Computed values

We ran transition-state theory on r2SCAN+rVV10 on MoOCl4 adsorbed on a full inhibitor layer of bis(dimethylamino)dimethylsilane (bound by SiMe2(NMe2)2 + H* → SiC4H12N* + C2H7N; 2.1 per nm²) on amorphous SiO2 with 4.1 OH per nm² (1.45 nm² cell, gas at 10 Pa) (remark: not checked against measurements; one patch of a glass that a learned potential made; the adsorbed precursor is ionized, so this holds only at about one per cell; the slab has a lower form; with estimated vibrations) and found that its log10 of the equilibrium fractional coverage by the intact molecule at 400 °C, ignoring reactions is -7.1.